Simulation summary

We ran r2SCAN+rVV10 on hexagonal Ba2NiAuAs2 in P-6m2, hexagonal and found that its ε2^inter(3 eV) is 6.0 and its ε2^inter(5 eV) is 6.9.
When Sc4MgZn3 in R-3m is calculated with r²SCAN, the ε2^inter(3 eV) is 10 and the ε2^inter(5 eV) is 7.6.
When tetragonal Y2Ni3RhGa4 in P-4m2, tetragonal is calculated with r²SCAN, the ε2^inter(0.5 eV) is 81, the ε2^inter(0.75 eV) is 45, the ε2^inter(1 eV) is 33, the ε2^inter(1.25 eV) is 23, the ε2^inter(1.5 eV) is 19 and the ε2^inter(2 eV) is 15.
When orthorhombic LaYAu2 in Amm2, orthorhombic is calculated with r²SCAN, the ε2^inter(0.5 eV) is 88, the ε2^inter(0.75 eV) is 56, the ε2^inter(1 eV) is 35, the ε2^inter(1.25 eV) is 26, the ε2^inter(1.5 eV) is 22 and the ε2^inter(2 eV) is 12.
We ran r²SCAN on cubic PrOs4As12 in Im-3, cubic and found that its ε2^inter(3 eV) is 18 and its ε2^inter(5 eV) is 16.
When cubic Ra2LaPtO6 in Fm-3m, cubic is calculated with r²SCAN, the ε2^inter(3 eV) is 0.23 and the ε2^inter(5 eV) is 4.1.
We ran r²SCAN on tetragonal Ti4NiRh in P4/mmm, tetragonal and found that its ε2^inter(3 eV) is 15 and its ε2^inter(5 eV) is 10.
When tetragonal CaIr2Si2 in P4/nmm, tetragonal is calculated with r²SCAN, the ε2^inter(0.5 eV) is 52, the ε2^inter(0.75 eV) is 44, the ε2^inter(1 eV) is 37, the ε2^inter(1.25 eV) is 33, the ε2^inter(1.5 eV) is 24 and the ε2^inter(2 eV) is 15.
When orthorhombic YTe2S in Cmcm, orthorhombic is calculated with r2SCAN+rVV10, the ε2^inter(3 eV) is 4.0 and the ε2^inter(5 eV) is 8.7.
When orthorhombic La5PdAg2 in Pbam, orthorhombic is calculated with r²SCAN, the ε2^inter(0.5 eV) is 76, the ε2^inter(0.75 eV) is 57, the ε2^inter(1 eV) is 45, the ε2^inter(1.25 eV) is 34, the ε2^inter(1.5 eV) is 26 and the ε2^inter(2 eV) is 17.
When tetragonal ScNi5As in P4/mmm, tetragonal is calculated with r²SCAN, the ε2^inter(0.5 eV) is 19, the ε2^inter(0.75 eV) is 27, the ε2^inter(1 eV) is 36, the ε2^inter(1.25 eV) is 53, the ε2^inter(1.5 eV) is 47 and the ε2^inter(2 eV) is 25.
We ran r²SCAN on La2FeAgC in P4/mmm and found that its ε2^inter(3 eV) is 8.0 and its ε2^inter(5 eV) is 6.5.
When TiNbGe2Sb2 in P4mm is calculated with r²SCAN, the ε2^inter(0.5 eV) is 20, the ε2^inter(0.75 eV) is 20, the ε2^inter(1 eV) is 18, the ε2^inter(1.25 eV) is 12, the ε2^inter(1.5 eV) is 14 and the ε2^inter(2 eV) is 21.
We ran r²SCAN on orthorhombic LaCuZn in Pmma, orthorhombic and found that its ε2^inter(0.5 eV) is 97, its ε2^inter(0.75 eV) is 64, its ε2^inter(1 eV) is 52, its ε2^inter(1.25 eV) is 30, its ε2^inter(1.5 eV) is 26 and its ε2^inter(2 eV) is 10.
We ran r²SCAN on hexagonal LaMn3Ge2 in P63/mmc, hexagonal and found that its ε2^inter(0.5 eV) is 38, its ε2^inter(0.75 eV) is 25, its ε2^inter(1 eV) is 22, its ε2^inter(1.25 eV) is 18, its ε2^inter(1.5 eV) is 17 and its ε2^inter(2 eV) is 13.
We ran r²SCAN on tetragonal LiPd4HgP in P4/mmm, tetragonal and found that its ε2^inter(3 eV) is 11 and its ε2^inter(5 eV) is 5.1.
When tetragonal Nb5GaP2 in I4/mcm, tetragonal is calculated with r²SCAN, the ε2^inter(0.5 eV) is 76, the ε2^inter(0.75 eV) is 49, the ε2^inter(1 eV) is 34, the ε2^inter(1.25 eV) is 29, the ε2^inter(1.5 eV) is 27 and the ε2^inter(2 eV) is 22.
When tetragonal WPd9Zn2 in P4/mmm, tetragonal is calculated with r²SCAN, the ε2^inter(0.5 eV) is 68, the ε2^inter(0.75 eV) is 56, the ε2^inter(1 eV) is 48, the ε2^inter(1.25 eV) is 42, the ε2^inter(1.5 eV) is 45 and the ε2^inter(2 eV) is 30.
When tetragonal CoRhPt6 in P4/mmm, tetragonal is calculated with r²SCAN, the ε2^inter(3 eV) is 13 and the ε2^inter(5 eV) is 5.1.
We ran r²SCAN on orthorhombic CaNi2Al4 in Pnma, orthorhombic and found that its ε2^inter(0.5 eV) is 109, its ε2^inter(0.75 eV) is 73, its ε2^inter(1 eV) is 45, its ε2^inter(1.25 eV) is 30, its ε2^inter(1.5 eV) is 21 and its ε2^inter(2 eV) is 10.
When monoclinic La6P2TeSe3 in C2/m, monoclinic is calculated with r2SCAN+rVV10, the ε2^inter(3 eV) is 4.4 and the ε2^inter(5 eV) is 8.6.
When orthorhombic Mg3AuZn in Imma, orthorhombic is calculated with r²SCAN, the ε2^inter(3 eV) is 7.5 and the ε2^inter(5 eV) is 2.3.
When cubic Zr6BiSb in Pm-3, cubic is calculated with r²SCAN, the ε2^inter(3 eV) is 11 and the ε2^inter(5 eV) is 11.
We ran r²SCAN on orthorhombic Y3RhPt2AlSn2 in Amm2, orthorhombic and found that its ε2^inter(3 eV) is 17 and its ε2^inter(5 eV) is 8.6.
We ran r²SCAN on tetragonal TmFe2Ge2 in I4/mmm, tetragonal and found that its ε2^inter(3 eV) is 10 and its ε2^inter(5 eV) is 9.6.
When SrPt2In2 in P21/m is calculated with r²SCAN, the ε2^inter(3 eV) is 7.2 and the ε2^inter(5 eV) is 4.7.
We ran r²SCAN on Mo3SnN in Pm-3m and found that its ε2^inter(0.5 eV) is 105, its ε2^inter(0.75 eV) is 54, its ε2^inter(1 eV) is 40, its ε2^inter(1.25 eV) is 39, its ε2^inter(1.5 eV) is 47 and its ε2^inter(2 eV) is 34.
We ran r²SCAN on Pd4PtSn in Cmmm and found that its ε2^inter(3 eV) is 12 and its ε2^inter(5 eV) is 5.6.
When monoclinic SrMg11Zn in C2/m, monoclinic is calculated with r²SCAN, the ε2^inter(0.5 eV) is 159, the ε2^inter(0.75 eV) is 77, the ε2^inter(1 eV) is 54, the ε2^inter(1.25 eV) is 43, the ε2^inter(1.5 eV) is 32 and the ε2^inter(2 eV) is 14.
When monoclinic La3Ni2Sn4 in C2/m, monoclinic is calculated with r²SCAN, the ε2^inter(3 eV) is 10 and the ε2^inter(5 eV) is 8.9.
When monoclinic BaSrLa2Se4 in P2/m, monoclinic is calculated with r2SCAN+rVV10, the ε2^inter(0.5 eV) is 7.7, the ε2^inter(0.75 eV) is 3.9, the ε2^inter(1 eV) is 1.4, the ε2^inter(1.25 eV) is 1.0, the ε2^inter(1.5 eV) is 1.2 and the ε2^inter(2 eV) is 1.7.
When orthorhombic TiCu4Al in Cmmm, orthorhombic is calculated with r²SCAN, the ε2^inter(3 eV) is 20 and the ε2^inter(5 eV) is 9.1.